DFT results

r²SCAN on r²SCAN+rVV10 geometries gives an unsupported 6-cation-layer HfO₂ (001) slab cleaved from the monoclinic P21/c phase (2×1 cell, bare, doped with 1 Al for Hf and 1 interstitial H per 53 Å² cell, dopants in the outermost cation layer) (remark: the same calculation in r2SCAN+rVV10 missed its lab check) a segregation energy E_seg relative to the slab centre (negative = favourable) of -2.252 eV per Al.
PBEsol on r²SCAN+rVV10 geometries gives an unsupported (100) nanosheet comprising 6 cationic layers of orthorhombic Pca21-ZrO₂ (polar axis along c, 1×2 supercell, clean surfaces, 2 Al substituting for Zr in the outermost cation layer, 1 O vacancy, both per 51 Å² supercell) (remark: the same calculation in r2SCAN+rVV10 missed its lab check; includes the doped film's leaving its phase with the dopants in the middle) a segregation energy E_seg relative to the slab centre (negative = favourable) of -0.596 eV per Al.